With HSE06 (relaxed in HSE06), we obtain for N_O in a-InGaZnO₄ (on O site, pre-defect bond distances to Ga/Zn/In = 1.82/2.01/2.11 Å) (remark: a learned potential made the glass; not checked against measurements, and a related check on crystals missed; one site in one model) a reaction energy ΔE for V_O (charge 0) + ½N₂ → filled site (charge -1) with E_F at the conduction band minimum (negative if favourable) of -0.06 eV and a reaction energy ΔE for V_O (charge +2) + ½N₂ → filled site (charge -1) with E_F at the conduction band minimum (negative if favourable) of -0.59 eV.